| Crystal | Space group | Case | Method | Remark | e²qQ/h for ⁶⁹Ga [MHz] | N↑ − N↓ in the atom's Voronoi cell [electrons] |
|---|---|---|---|---|---|---|
| wurtzite GaN | No. 186 | hydrogen-phosphorus pair (Hᵢ–P_N), charge 0, spin 1/2, about Cs symmetry, nucleus: Ga with 4 N at 1.91 to 1.96 Å, 4.21 Å from the atom with the most spin, mean of 2 alike | DD-PBE0 on HSE06 geometries | this charge is never the stable one | 6.43 | 0.005 |